Simulation summary

When the in-layer Te interstitial defect in free-standing ML 2H-MoTe2 is calculated with r2SCAN+rVV10 (remark: the same atoms are lower as another defect; not checked against measurements), the formation energy when neutral (from solid Te) is 3.43 eV, the formation energy when neutral (Mo-rich) is 3.77 eV and the formation energy when neutral (Te-rich) is 3.43 eV.
We ran DFT-HSE06 on vacant Mo site in free-standing monolayer 2H-MoS2 (remark: not checked against measurements) and found that its formation energy when neutral (from bcc Mo) is 8.03 eV, its formation energy when neutral (Mo-rich) is 8.03 eV and its formation energy when neutral (S-rich) is 5.11 eV.